DFT results

tetragonal Ga4 In1 Ir1 Y1 (space group #123) by PBEsol => bulk resistivity at room temperature 17.0 μΩ·cm
cubic Au7 Pd1 (space group #225) by r2SCAN => bulk resistivity at room temperature 3.5 μΩ·cm
trigonal C6 Si4 Ta1 Ti1 (space group #156), biaxially strained by +1.2% in the (10-10) plane by r2SCAN (remark: doubtful) => bulk resistivity at room temperature 180.9 μΩ·cm
Ti3AsN2 (space group P63/mmc), on the lattice of Ti3AuN2 by PBEsol => bulk resistivity at room temperature 48.2 μΩ·cm
orthorhombic Al1 Cu1 Ga1 Hf1 (space group #47) by r2SCAN => bulk resistivity at room temperature 12.8 μΩ·cm
Ta2AuAl (space group I4/mmm) by r2SCAN => bulk resistivity at room temperature 13.9 μΩ·cm
tetragonal Au1 Mo1 Ti2 (space group #123) by PBEsol => bulk resistivity at room temperature 26.5 μΩ·cm
rhombohedral Al1 Mo3 Nb3 Ta1 (space group #146) by PBEsol => bulk resistivity at room temperature 44.9 μΩ·cm
Ti2RuRh (space group Fm-3m) by PBEsol => bulk resistivity at room temperature 33.8 μΩ·cm
tetragonal Sn1 V1 (space group #139) by r2SCAN => bulk resistivity at room temperature 56.6 μΩ·cm
YZrAg4 (space group Cmmm) by r2SCAN => bulk resistivity at room temperature 24.0 μΩ·cm
tetragonal ordered RuGe0.4Si0.6 (space group #123) by r2SCAN => bulk resistivity at room temperature 5.5 μΩ·cm
trigonal C3 Nb3 Ta2 V1 (space group #156) by PBEsol => bulk resistivity at room temperature 36.6 μΩ·cm
tetragonal Au1 Mg1 Zn2 (space group #139) by PBEsol => bulk resistivity at room temperature 6.6 μΩ·cm
tetragonal Al1 Sb3 Ti2 (space group #115) by PBEsol => bulk resistivity at room temperature 31.6 μΩ·cm
vacancy-ordered double perovskite Rb2WCl6 by PBEsol (remark: doubtful) => bulk resistivity at room temperature 92.0 μΩ·cm
trigonal O1 Y6 (space group #162) by r2SCAN => bulk resistivity at room temperature 85.2 μΩ·cm
tetragonal Ag1 Sc4 Zn1 (space group #123) by r2SCAN => bulk resistivity at room temperature 95.7 μΩ·cm
HfV2WN4 (space group Pmm2), on the lattice of HfNb2WN4 by PBEsol (remark: doubtful) => bulk resistivity at room temperature 96.2 μΩ·cm
orthorhombic Al1 Mo3 Nb3 Ni1 (space group #25) by PBEsol (remark: doubtful) => bulk resistivity at room temperature 131.2 μΩ·cm
tetragonal Ni1 Si1 Zr4 (space group #97) by r2SCAN => bulk resistivity at room temperature 99.6 μΩ·cm
orthorhombic Ag1 Sc1 Zr2 (space group #25) by r2SCAN (remark: doubtful) => bulk resistivity at room temperature 101.1 μΩ·cm
orthorhombic Pt1 Ti1 Zr2 (space group #40), in the unit cell of TiNb2Pt by PBEsol => bulk resistivity at room temperature 48.1 μΩ·cm
tetragonal Ru1 Y2 Zn1 (space group #123) by r2SCAN => bulk resistivity at room temperature 20.3 μΩ·cm
trigonal C3 Nb1 Ta2 W3 (space group #156) by r2SCAN => bulk resistivity at room temperature 13.4 μΩ·cm
TaNbTiSi6 (space group P2) by PBEsol => bulk resistivity at room temperature 13.8 μΩ·cm
cubic Ag1 Hf1 Mg1 Zn1 (space group #216) by r2SCAN => bulk resistivity at room temperature 14.4 μΩ·cm
trigonal Ir2 Sn2 Zn1 (space group #164), in the unit cell of MgIr2Sn2 by r2SCAN => bulk resistivity at room temperature 26.4 μΩ·cm
ZrCu2Ga (space group Fm-3m) by PBEsol => bulk resistivity at room temperature 22.1 μΩ·cm
rhombohedral Al1 Cu1 Y4 Zn2 (space group #166) by r2SCAN => bulk resistivity at room temperature 55.3 μΩ·cm
HfZrAl4 (space group F-43m) by PBEsol (remark: doubtful) => bulk resistivity at room temperature 34.2 μΩ·cm
orthorhombic Au1 Cu1 Zn2 (space group #59) by r2SCAN => bulk resistivity at room temperature 5.9 μΩ·cm